Crystal  Symmetry  System  Functional  Remark  Result
LiAgGa2Te4  I-4  -  r2SCAN+rVV10  -  mean phonon frequency ⟨ω⟩ for Li atoms 316 cm-1; mean phonon frequency ⟨ω⟩ for Ag atoms 80 cm-1; mean phonon frequency ⟨ω⟩ for Ga atoms 162 cm-1; mean phonon frequency ⟨ω⟩ for Te atoms 106 cm-1
Gd2TiO5  P21/c  at 600 K  r2SCAN  -  lattice thermal conductivity along the a axis 1.6 W m-1 K-1; lattice thermal conductivity κl in the b direction 2.1 W m-1 K-1; LTC along the c-axis 1.7 W m-1 K-1
BaY₂Se₄  Pnma  -  r2SCAN+rVV10  -  Δa/a0 in percent at a ΔV/V0 of 1% 0.42; per cent change in b-axis length for a unit-cell volume change of 1 per cent 0.30; Δc/c (%) per 1% ΔV/V 0.28
Sn₅Te₆  R3̄m  -  r2SCAN  -  ħω_p,a 2.7 eV; c-axis plasma frequency 2.1 eV
BiInSe₃  R3m  -  r2SCAN and r2SCAN+rVV10  -  frequency of the highest polar LO mode 199 cm-1
Ca2TaWO6  R3  -  r2SCAN+U  -  average on-site IFC (Ca) 110 N/m; average on-site IFC (Ta) 508 N/m; average on-site IFC (W) 403 N/m; average on-site IFC (O) 204 N/m
ordered InAs₀.₇₅P₀.₂₅  P4̄3m  -  HSE06+SOC  -  intrinsic Seebeck coefficient at 600 K with DOS scattering -434 μV/K; intrinsic Seebeck coefficient at 900 K with DOS scattering -276 μV/K
K₂SnO₂  P2₁2₁2₁  -  r2SCAN  -  K rms displacement from equilibrium along a, ⟨u_a²⟩^(1/2), at 298 K 0.155 Å; root mean square displacement (RMSD) of K along the crystallographic b axis at 298 K 0.138 Å; K c-axis RMS displacement at 298 K 0.137 Å; Sn rms displacement from equilibrium along a, ⟨u_a²⟩^(1/2), at 298 K 0.109 Å; root mean square displacement (RMSD) of Sn along the crystallographic b axis at 298 K 0.110 Å; Sn c-axis RMS displacement at 298 K 0.107 Å
Cu₂CdGeTe₂S₂  C2  -  r2SCAN  signs depend on the cell's orientation  piezoelectric modulus e14 0.04 C/m²; piezoelectric modulus e16 0.04 C/m²; piezoelectric modulus e21 0.05 C/m²; piezoelectric modulus e22 0.07 C/m²; piezoelectric modulus e23 -0.06 C/m²; piezoelectric modulus e25 0.03 C/m²
Ti₃Si  P4₂/n  -  r2SCAN  -  mean atomic volume 16 Å³/atom
K₃Si(NO₃)F₆  P6₃/mmc  -  r2SCAN  -  pressure coefficient of the highest-frequency mode 5.0 cm-1/GPa; Gruneisen parameter of the highest phonon mode 0.09; smallest Gruneisen parameter of phonon modes at 50 cm-1 and above 0.01; K 26 GPa
MgHfNi₂Bi₂  I4̄2d  mobile holes (h⁺)  r2SCAN+SOC  The undoped crystal's own electrons and holes change the coefficient by 10 μV/K or more up to 10¹⁸ per cm³ at 300 K, up to 10¹⁹ at 600 K and up to 10²⁰ at 900 K, and the second set's often at heavier doping and lower temperature too. Those values hang on the gap, and on giving electrons and holes the same relaxation time. HSE06 gives these bands a gap of 0.26 eV  max. power factor/τ (Seebeck magnitude ≥ 100 μV/K, T = 300 K) 2.9 ×10¹⁰ W/(m K² s); max. power factor/τ (Seebeck magnitude ≥ 100 μV/K, T = 600 K) 18 ×10¹⁰ W/(m K² s)